Crystal, Case, Method, Remark, Mean I-In ICOHP (added I bonded to 1 In) [eV], Mean I-In bond order ICOBI (added I bonded to 1 In)
"initially bare InP(110), after adsorbing 8.2 I per nm²", 1.47 nm² cell, r2SCAN+rVV10, "a rebuilt layer, which a real surface needn't reach; from a provisional projection", -4.96, 0.93